Calculated properties

triclinic Sn<sub>3</sub>AsTe<sub>2</sub> [P-1, No. 2], point defect Cl<sub>Te</sub>, 1 out of 12 by DFT-PBEsol → density of states within about 0.4 eV of the Fermi energy 0.397 states/eV per atom
tetragonal lanthanum rhodium germanide LaRh<sub>4</sub>Ge<sub>2</sub> [P4<sub>2</sub>/mnm, No. 136], point defect V<sub>Rh</sub><sup>×</sup>, 28 atoms/cell by DFT-PBEsol → density of states within about 0.4 eV of the Fermi energy 0.725 states/eV per atom